Simulation summary

Si substituting for Al at the Σ9 (221)[1-10] symmetric tilt grain boundary in CsCl-type RuAl, substituting for Al 1.7 Å from the boundary plane, one solute atom per 0.80 nm² by r2SCAN (remark: not checked against measurements) -> impurity segregation energy with respect to a substitutional lattice site in bulk RuAl (negative if bound) 0.26 eV